Calculated properties

When monoclinic Cr3Zr4N7 (C2/m) is calculated with DFT-HSE06, the net magnetic moment μ is 0.57 Bohr magnetons per atom.
We ran DFT-PBEsol on orthorhombic Fe2RbS3 (Cmcm) (ε_[100] = +1.6%, uniaxial) and found that its net magnetic moment μ is 0.15 Bohr magnetons per atom.
We ran DFT-PBE on rhombohedral PtNi (R-3m) and found that its net magnetic moment μ is 0.49 Bohr magnetons per atom. When PtNi (disordered, Fm-3m) is measured, the saturation moment per atom is 0.25 μB (disordered, vibrating sample magnetometer).
When cubic Mn2ZnTe4 (Fd-3m) is calculated with DFT-PBE, the net magnetic moment μ is 1.12 Bohr magnetons per atom.
We ran HSE06+D3(BJ) on hexagonal VCsBr3 (P63/mmc) (+4.5% biaxial (10-10) strain at constant perpendicular cell length) (remark: not the ground state) and found that its net magnetic moment μ is 0.60 Bohr magnetons per atom.
We ran DFT-r2SCAN on CaHgFeF6 (P-31c) and found that its net magnetic moment μ is 0.06 Bohr magnetons per atom.
When rhombohedral MgMnSe2 (R3m) is calculated with DFT-HSE06 (remark: not the ground state), the net magnetic moment μ is 1.25 Bohr magnetons per atom.
When orthorhombic CrAg3Cs2O4 (Ibam) is calculated with DFT-r2SCAN, the net magnetic moment μ is 0.19 Bohr magnetons per atom.